DFT results

ZrIrGa (#62) by r2SCAN meta-GGA → field gradient Vzz (Zr) 3.78 ×10²¹ V/m², field gradient's asymmetry (Zr) 0.39, quadrupole coupling size (Zr) 16.1 MHz, highest NQR line (Zr) 4.69 MHz, field gradient Vzz (Ga) 5.37 ×10²¹ V/m², field gradient's asymmetry (Ga) 0.76
SrPd4Si4 (#137) by r2SCAN meta-GGA → field gradient Vzz (Sr) -1.00 ×10²¹ V/m², field gradient's asymmetry (Sr) 0.00, quadrupole coupling size (Sr) 7.34 MHz, highest NQR line (Sr) 1.22 MHz, field gradient Vzz (Pd) 1.27 ×10²¹ V/m², field gradient's asymmetry (Pd) 0.61
C13H14Cl2N4OZn (#13) by r2SCAN+rVV10 → field gradient Vzz (Zn) 4.61 ×10²¹ V/m², field gradient's asymmetry (Zn) 0.14, quadrupole coupling size (Zn) 13.6 MHz, highest NQR line (Zn) 4.06 MHz, field gradient Vzz (O) -12.2 ×10²¹ V/m², field gradient's asymmetry (O) 0.89
TiMoCo6 (Pmm2) by r2SCAN meta-GGA → field gradient Vzz (Ti) 0.95 ×10²¹ V/m², field gradient's asymmetry (Ti) 0.88, quadrupole coupling size (Ti) 5.68 MHz, highest NQR line (Ti) 1.11 MHz, field gradient Vzz (Mo) -1.29 ×10²¹ V/m², field gradient's asymmetry (Mo) 0.47
C30H25BBr3N6Tl (#146) by r2SCAN+rVV10 → field gradient Vzz (Tl) -25.6 ×10²¹ V/m², field gradient's asymmetry (Tl) 0.00, field gradient Vzz (B) -1.49 ×10²¹ V/m², field gradient's asymmetry (B) 0.00, quadrupole coupling size (B) 1.46 MHz, highest NQR line (B) 0.732 MHz
MgBe2Se3 (#9) by r2SCAN meta-GGA → field gradient Vzz (Mg) 0.42 ×10²¹ V/m², field gradient's asymmetry (Mg) 0.69, quadrupole coupling size (Mg) 2.04 MHz, highest NQR line (Mg) 0.569 MHz
PdIn6Ge2 (#189) by r2SCAN meta-GGA → field gradient Vzz (Pd) 2.68 ×10²¹ V/m², field gradient's asymmetry (Pd) 0.00, quadrupole coupling size (Pd) 42.8 MHz, highest NQR line (Pd) 12.9 MHz, field gradient Vzz (Ge) 2.00 ×10²¹ V/m², field gradient's asymmetry (Ge) 0.00
InAlSe2 (#15) by r2SCAN+rVV10 → field gradient Vzz (In) 4.42 ×10²¹ V/m², field gradient's asymmetry (In) 0.40, quadrupole coupling size (In) 82.5 MHz, highest NQR line (In) 13.6 MHz, field gradient Vzz (Al) -0.55 ×10²¹ V/m², field gradient's asymmetry (Al) 0.12
MnTa3(PO4)6 (P1) by r2SCAN+U → field gradient Vzz (Mn) 11.8 ×10²¹ V/m², field gradient's asymmetry (Mn) 0.01, quadrupole coupling size (Mn) 93.8 MHz, highest NQR line (Mn) 28.2 MHz
Ca5O4(OH)2 (#164) by r2SCAN+rVV10 → field gradient Vzz (H) 4.65 ×10²¹ V/m², field gradient's asymmetry (H) 0.00, quadrupole coupling size (H) 0.321 MHz, highest NQR line (H) 0.241 MHz
Mg4In4Sn5 (#87) by r2SCAN meta-GGA → field gradient Vzz (Mg) 0.22 ×10²¹ V/m², field gradient's asymmetry (Mg) 0.56, quadrupole coupling size (Mg) 1.07 MHz, highest NQR line (Mg) 0.305 MHz, field gradient Vzz (In) 1.77 ×10²¹ V/m², field gradient's asymmetry (In) 0.08
Nb2NiTe6 (C2/m) by r2SCAN+rVV10 → field gradient Vzz (Ni) -7.90 ×10²¹ V/m², field gradient's asymmetry (Ni) 0.20, quadrupole coupling size (Ni) 30.9 MHz, highest NQR line (Ni) 15.6 MHz, field gradient Vzz (Nb) 2.83 ×10²¹ V/m², field gradient's asymmetry (Nb) 0.57